Computed values

Task: estimate the TASK result for interstitial H near the interface of amorphous Al2O3 on SnO(001) (in SnO, 0.2 Å from interface 1, +1 charge state attached to 1 O, -1 charge state attached to 1 Sn) (remark: one site in one model; the same calculation in HSE06 missed its lab check).
Answer: transition level above valence band of SnO (+1/-1) 0.28 eV